Simulation summary

[r2SCAN+rVV10] BPSG with an atomic ratio B:P:Si = 3:2:14 (modeled as Si₂₈B₆P₄O₇₅), reaction B-O + HBr → B-Br + H-O of one molecule with one B-O bond, one scissile bond (1.37 Å, chosen for a low TS), attacked B center bound to 3 O, leaving-group O to 1 B and 1 Si at 118° to the scissile bond (remark: this method missed its lab check on reaction energies; the glass is a bond-switching model; the attacked bond doesn't fully break): ΔrG at 25 °C and gas partial pressures of 1 bar each = 1.02 eV, ΔrG at 400 °C and gas partial pressures of 1 bar each = 1.60 eV, ΔrG at 900 °C and gas partial pressures of 1 bar each = 2.34 eV
[optB88-vdW//rev-vdW-DF2] Ni(PF₃)₂(ads) → Ni(PF₃)(ads) + PF₃(ads) on NiSi(010) (Ni–Si termination, axis order b < a < c) (remark: the same calculation in rev-vdW-DF2 missed its lab check): energy barrier for the surface reaction from the adsorbed initial state = 0.58 eV
[optB86b-vdW on r2SCAN geometries] Ta₄N₅ (space group #87), dissolved Os, chemical potentials bounded by the elemental phases or spontaneous vacancy formation, competing compounds not considered (remark: not checked against measurements): equilibrium activation energy for diffusion by the interstitial mechanism, relative to its most stable site (Ta-rich limit) = 5.70 eV, equilibrium activation energy for diffusion by the interstitial mechanism, relative to its most stable site (N-rich limit) = 6.54 eV
[r2SCAN+rVV10] H/Si(001)-(2×1) (fully covered apart from the reacting sites), band of the antisymmetric Si-H stretch of SiH3 bonded to Si (2 modes per cell) at the reacting site after the step SiH3Cl(g) → SiH3* + Cl* (at the two atoms of one dimer (bare Si and bare Si)), cell covering 2.4 square nanometres (remark: the product may have lower forms): position of the band's lowest-lying mode in the harmonic approximation = 2212 cm-1, harmonic wave number of the uppermost mode in the band = 2218 cm-1
[r²SCAN] a-In-Zn-O (cation ratio In:Zn = 1:2), O atom (bonded to 1 In and 3 Zn; 3.10 Å from the defect) at an O vacancy (charge 0; the missing O was bonded to 3 Zn; nearest metals Zn at 1.5 Å, Zn at 1.7 Å, Zn at 1.7 Å, Zn at 2.9 Å and Zn at 3.2 Å) (remark: such values missed their lab check; a learned potential made the glass; the sign means little, as η is near 1): electric quadrupole coupling constant C_Q of the O-17 nucleus = 2.06 MHz, asymmetry parameter η of the electric field gradient tensor = 0.99
[r²SCAN] regular O atom near the interface of amorphous SiO2 on rutile SnO2(101), 5.8 Å into the amorphous SiO2 from interface 1, total charge +1, reaction: O-H → H on another O, sought towards the channel's middle (remark: one path at one site in one model; only H's modes are counted; not checked against measurements): zero-point vibrational energy (ZPVE) correction to the forward barrier height, with H = -0.137 eV, ΔZPE of the forward barrier for D = -0.097 eV, zero-point contribution to the barrier of the back reaction with hydrogen = -0.132 eV, zero-point vibrational energy correction to the reverse activation barrier, deuterium isotope = -0.093 eV, ΔE_ZPE (reaction, H) = -0.005 eV, ZPE correction to the reaction energy (D) = -0.004 eV
[optB88-vdW//rev-vdW-DF2] adsorbed HfF reacting with adsorbed H to give adsorbed Hf and adsorbed HF on Si-terminated HfSi(210) (axes b < c < a) (remark: the same calculation in rev-vdW-DF2 missed its lab check; a lower minimum lies just before the saddle): activation barrier from reactants adsorbed at infinite separation = 2.64 eV
[rev-vdW-DF2] dissociation of adsorbed CH₃OH into adsorbed CH₃O and H on Rh(100): r(O···H) of the scissile bond in the transition structure = 1.33 Å, magnitude of the imaginary vibrational wavenumber at the saddle point, slab kept rigid = 1223 cm-1, net Bader charge of the adsorbate at the transition state = -0.21 e, ZPE difference between transition state and initial state = -0.22 eV
[r²SCAN] HfN (space group #225), vacancy-mediated migration of rhodium, on the N sublattice, in a pair with one N vacancy (remark: not checked against measurements): Eb(solute–vacancy), with Eb > 0 for attraction = 0.01 eV
[r²SCAN] a-In-Ga-O (cation ratio In:Ga = 1:5), O atom (bonded to 1 In and 2 Ga; 3.22 Å from the defect) at interstitial H (charge +1; as a hydroxyl; nearest metals Ga at 2.4 Å, In at 2.6 Å, Ga at 2.7 Å, Ga at 2.9 Å and Ga at 3.0 Å) (remark: such values missed their lab check; a learned potential made the glass; the sign means little, as η is near 1): electric quadrupole coupling constant C_Q of the O-17 nucleus = 3.20 MHz, asymmetry parameter η of the electric field gradient tensor = 0.97
[optB88-vdW//rev-vdW-DF2] the reaction N2H4* → NH2NH* + H* on Mo(110) precovered with 4.5 N(CH3)2 per nm², 1.12 nm² cell (remark: the same calculation in rev-vdW-DF2 missed its lab check on clean surfaces' barriers; the layer rearranges into a higher form than its reference, and a lower one may exist; any barrier to entering the layer is left out): TS energy vs. gas-phase reactant = -0.23 eV
[r²SCAN] platinum interstitial in amorphous WSi₂, largest-void insertion with ionic relaxation, mean of the per-site values (remark: this method missed its lab check; a learned potential made the glass; single hops understate the barrier to diffusion): smallest single-jump activation barrier = 1.08 eV, insertion energy at the transition state of the easiest hop, with respect to bulk Pt = -0.31 eV
[LAK on r2SCAN geometries] vanadium-doped silicon (Fd-3m) with a substitutional dopant concentration of 7.7×10²⁰ cm⁻³ (1.56 at.%), periodic charge-neutral doping, pristine r2SCAN lattice constants, SOC not included (remark: not checked against measurements): theoretical mean energy of the majority-spin V d level in the gap above the valence band edge = 0.070 eV, theoretical low-energy edge of the majority-spin vanadium d level in the forbidden gap, referenced to the valence band top = 0.01 eV, theoretical E_top of the majority-spin V d gap level − E_VBM = 0.15 eV, occupancy of the majority-spin V d-like gap state = 51 %, vanadium share of the majority-spin V d band in the band gap = 86 %
[harmonic transition-state theory on r2SCAN+rVV10//rev-vdW-DF2] dissociation of adsorbed CH₃OH into CH₃O* and H* on Ru(0001) bearing 1.3 2,4-dimethylpentadienyl per nm², 1.59 nm² cell, dmpd: 2,4-dimethylpentadienyl (remark: the same calculation in rev-vdW-DF2 missed its lab check on clean surfaces' barriers): decadic logarithm of the forward rate coefficient in s⁻¹ at 200 °C = 7.7, decadic logarithm of the forward rate coefficient in s⁻¹ at 300 °C = 8.6, decadic logarithm of the forward rate coefficient in s⁻¹ at 400 °C = 9.2, log10 of the reverse rate constant in s⁻¹ at 300 °C, per site at unit coverages = 2.1
[r²SCAN] a-Ga-Zn-O (cation ratio Ga:Zn = 1:2), O atom (bonded to 1 Ga and 2 Zn; 2.92 Å from the defect) at interstitial H (charge -1; as H on metal; nearest metals Zn at 1.7 Å, Ga at 1.8 Å, Ga at 2.7 Å, Zn at 2.8 Å and Zn at 3.0 Å) (remark: not checked against measurements; a learned potential made the glass; usually not the lowest form at this charge; includes a lasting rearrangement of the glass; without the cell's charged background, about 0.2 eV higher per unit of positive charge; with the core hole its sign may differ): initial-state O 1s core-level binding energy shift relative to the O average in the defect-free film = -0.11 eV, initial-state chemical shift of the O 1s XPS binding energy from the same atom's defect-free value = -0.04 eV
[r2SCAN with HSE06 band edges] zinc-blende GeSi (space group F-43m), Sr on Si's site (remark: not converged with the cell's size; unreliable, as a larger cell changes the relaxation energy greatly): Franck–Condon shift for hole capture at charge -1 = 0.24 eV
[transition-state theory on r2SCAN+rVV10] bare (111)-oriented bixbyite Y₂O₃ surface, etch step *Y + *OH + HBr(g) → *Y-Br + H2O(g) (HBr turning OH into H2O; once the site has reacted with 1 HBr), computational cell spanning 1.94 nm² in the surface plane (remark: not checked against measurements): decadic logarithm of the barrier-crossing frequency per vacant site in s⁻¹ from the gas at 1 Torr and 25 °C = 0.1, decadic logarithm of the barrier-crossing frequency per vacant site in s⁻¹ from the gas at 1 Torr and 250 °C = 1.2, decadic logarithm of the barrier-crossing frequency per vacant site in s⁻¹ from the gas at 1 Torr and 600 °C = 1.8, base-10 logarithm of the first-order rate constant in s⁻¹ for reaction of the adsorbed reactant at 25 °C = 4.6, base-10 logarithm of the first-order rate constant in s⁻¹ for reaction of the adsorbed reactant at 250 °C = 7.8, base-10 logarithm of the first-order rate constant in s⁻¹ for reaction of the adsorbed reactant at 600 °C = 9.5
[LAK on r2SCAN geometries] a-Ga-Zn-O (cation ratio Ga:Zn = 5:1), Ga atom (with a share of the trapped electrons; neighbours O at 1.90, 1.93 and 2.05 Å; nearest metal Ga at 2.49 Å; 1.74 Å from the defect) at an O vacancy (charge 0; the missing O was bonded to 3 Ga; nearest metals Ga at 1.5 Å, Ga at 1.7 Å, Ga at 2.4 Å, Ga at 3.1 Å and Ga at 3.4 Å) (remark: such values missed their lab check; a learned potential made the glass): ⁷¹Ga quadrupolar coupling constant C_Q = -37.0 MHz, asymmetry parameter η of the electric field gradient tensor = 0.52
[HSE] In vacancy in the interface region of Al₂O₃ on In-terminated InP(001), 1.2 Å into the InP from interface 1, the upper cation-terminated (001) face of InP against Al2O3, at a site bonded to 2 O + 2 P, Fermi level at the VBM of InP, against tetragonal In (remark: one site in one model; includes a wider rearrangement of the stack; not converged with the cell's size; a hybrid's energy for a metal is a doubtful reference; not checked against measurements): E_form(q = +1) = 1.04 eV
[r2SCAN+rVV10] bilayer of SnSSe (S-Sn-Se from the bottom) on SnSSe (Se-Sn-S from the bottom) with its upper layer shifted 5/12 of the cell's long diagonal from AcB BcA stacking, sites lettered from the bottom, anions in capitals, AcB CaB is at 1/3 (remark: not checked against measurements): energy relative to AcB CaB stacking = 10.95 meV per unit cell, perpendicular distance between facing atomic planes of neighbouring layers = 3.084 Å, ΔV (top vacuum − bottom vacuum) = -12.0 mV
[optB88-vdW//rev-vdW-DF2] adsorbed Si₂Cl₆ on a CoSi(100) surface terminated by cobalt and silicon and already carrying 2.6 acetylacetonate ligands per square nanometer, 1.56 nm² cell, acac: acetylacetonate (remark: the same calculation in rev-vdW-DF2 missed its lab check on clean surfaces; an adsorbed state may be short-lived; the clean surface's cell may differ in width; it binds differently on the clean surface): change in adsorption energy relative to the clean surface (positive = weaker binding) = 1.01 eV
[GGA-PBEsol] SiC (space group P63mc), wurtzite structure, in tension along [0001], other stresses relaxed: true stress at 1% elongation = 5.26 GPa, true stress at 2.5% elongation = 12.8 GPa, true stress at 5% elongation = 24.2 GPa, true stress at 7.5% elongation = 33.8 GPa, true stress at 10% elongation = 41.2 GPa, true stress at 12.5% elongation = 46.2 GPa
[r2SCAN ΔSCF] ordered Hf₀.₅Zr₀.₅O₂ (space group #7), carbon–lanthanum defect pair (C_O–La_Zr), polar orthorhombic phase, Hf and Zr in alternate (001) planes, charge -1, on the O site with 2 Hf at 2.13 to 2.25 Å and 2 Zr at 2.13 to 2.26 Å, atom: C with 1 O at 1.57 Å, 2 Hf at 2.12 to 2.36 Å, 1 Zr at 2.13 Å and 1 La at 2.47 Å, part of the defect (remark: such values missed their lab check): C 1s core-level binding energy shift relative to substitutional C on the O site in charge state -2 = 2.59 eV, C 1s initial-state CLS vs. C_O (q = -2) = 2.31 eV, final-state screening term in ΔEB(C 1s) relative to C_O(q = -2) = 0.28 eV
[ωB97X-D3(BJ)] gas-phase silylation Sc(Me-amd)Cp2 + SiH4 → Sc(Me-amd)(SiH3)Cp + CpH, Me-amd: N,N'-dimethylacetamidinate: new Sc–Si bond length in the first product = 2.71 Å, Mayer bond order of the new Sc-Si bond in the first product = 0.84, Hirshfeld stockholder charge on the first product's scandium atom = 0.43 e, r_H–C (new bond in product 2) = 1.11 Å, MBO of the newly formed H–C bond in product 2 = 0.92